{"compound": "ScSbO4", "space_group": "C2/c, No. 15", "system": "nitrogen replacing oxygen (next to 2 Sb and 1 Sc), 1 in 16", "method": "DFT (LDA)", "total spin magnetic moment of the cell [μ_B]": 1, "largest atomic spin magnetic moment [μ_B]": 0.500}
{"compound": "Sn4Ge2STe5", "space_group": "P3m1", "system": "Sb substituting for Te (site 5 of 5), 1 in 20", "method": "DFT-r2SCAN", "remark": "doubtful: the cells may differ in a second way, such as a distortion that only some of them made, so their differences needn't come from the stated change", "lattice constant a [angstrom]": 4.349, "lattice parameter c [angstrom]": 21.86}
{"compound": "ZrPt6Zn5 (010)", "space_group": "Cmmm, No. 65", "system": "6.0 Å film", "method": "vdW-DF2", "electronic density of states near the Fermi level (within about 0.2 eV) [states/eV per atom]": 0.561}
{"compound": "Hf5Zr3S4", "space_group": "Cm, No. 8", "method": "DFT-PBEsol", "volume per atom [A^3/atom]": 19.1}
{"compound": "hcp yttrium", "space_group": "P6_3/mmc, No. 194", "system": "zirconium on a lattice site, 1 in 36", "method": "DFT-PBEsol", "substitution energy [eV]": 0.41}
{"compound": "barium fluorosilicate (11-20)", "space_group": "R-3m, No. 166", "system": "10.8 Å film", "method": "DFT-HSE06", "mean NN distance [angstrom]": 1.828, "separation of the film's two opposite outermost atomic planes [angstrom]": 9.631, "min. internuclear distance [angstrom]": 1.663}
{"compound": "AuCuS4", "space_group": "P2/c", "method": "TASK", "electron effective mass m* [m_0]": 0.31}
{"compound": "Sr2Mg3Ag2", "space_group": "C2/m, No. 12", "system": "zinc replacing magnesium (next to 4 Ag and 2 Mg), 1 in 12", "method": "DFT-PBEsol", "substitution energy [eV]": 0.07}
{"compound": "Ba2Pt6GaAs (11-20)", "space_group": "R-3m, No. 166", "system": "6.7 Å film", "method": "PET-OMat-S (machine-learned potential)", "specific surface energy [J m⁻²]": 0.76}
{"compound": "Mg4CdZnSe6", "space_group": "P2/m, No. 10", "system": "neutral selenium vacancy (site 4 of 4), 24-atom cell", "method": "DFT-HSE06", "calculated electronic gap between occupied and empty levels [eV]": 0.000}
{"compound": "Ta2Mo", "space_group": "I4/mmm, No. 139", "method": "DFT-HSE06", "remark": "doubtful: it includes the strain energy of another functional's geometry", "heat of formation [eV per atom]": -0.18}
{"compound": "CaMg6Cu6", "space_group": "P6/mmm, No. 191", "system": "neutral calcium on the magnesium site (12-fold site), 39-atom cell, from the pure elements", "method": "DFT-r2SCAN", "formation energy [eV]": 1.32}